Calculated properties

Task: estimate the r2SCAN + spin-orbit coupling result for electron carriers in Cd2HgS3 (space group Cc, no. 9).
Answer: maximum S²σ/τ at 300 K 1.3 ×10¹⁰ W/(m K² s), maximum S²σ/τ at 600 K 3.6 ×10¹⁰ W/(m K² s) and maximum S²σ/τ at 900 K 6.5 ×10¹⁰ W/(m K² s)

Task: estimate the r2SCAN + spin-orbit coupling result for holes in suredaite (PbS3Sn) (remark: The undoped crystal's own electrons and holes change the coefficient by 10 μV/K or more up to 10¹⁸ per cm³ at 900 K, and the second set's often at heavier doping and lower temperature too. Those values hang on the gap, and on giving electrons and holes the same relaxation time. r2SCAN usually makes a gap too narrow. HSE06 gives these bands a gap of 1.56 eV).
Answer: Seebeck coefficient at 900 K and a carrier concentration of 1e+18 cm⁻³ 610 μV/K, Seebeck coefficient at 900 K and a carrier concentration of 1e+19 cm⁻³ 448 μV/K, Seebeck coefficient at 900 K and a carrier concentration of 1e+20 cm⁻³ 252 μV/K and Seebeck coefficient at 900 K and a carrier concentration of 1e+21 cm⁻³ 74 μV/K